Formula & Symmetry & Functional & Density of states N(E) averaged over approximately EF ± 0.4 eV [states/eV per atom] \\
\hline
Zr₂Nb₂BiSb & Cmcm & BEEF-vdW & 0.574 \\